DFT results

[DFT-HSE06] ordered InP0.8As0.2(11-20) (R-3m), 3.9 Å film (remark: doubtful): electron affinity (EA) = 4.4 eV